When Nb5Pt (C2/m) is calculated with r2SCAN, the mean distance from the Nb site to its first shell of neighbours is 2.998 Å.